DFT results

According to harmonic transition-state theory on RPBE//rev-vdW-DF2, the reaction SiH3CH3* → CH3* + SiH3* on Cu(111) (remark: a lower path, on which other bonds change too, may exist) has a 300 °C reverse rate constant per site at unit coverages, log10(k/s⁻¹) of 2.0 and a log10 of the reactive sticking coefficient at 300 °C of -22.0.
According to ωB97X-D3(BJ), gaseous AsH(NHMe)2 (name: bis(methylamino)arsine) has an As Hirshfeld charge of 0.24 e, a Hirshfeld charge of the monatomic H ligand on the As center of -0.03 e and a Hirshfeld charge on each methylamido ligand of -0.11 e.